Simulation summary

crystal  symmetry  system  theory  electronic DOS in a window of about ±0.2 eV centered on the Fermi energy [states/eV per atom]
Hf5SnSb2  I4/mcm  (101) surface, 10.0 Å film  GGA-PBEsol  0.874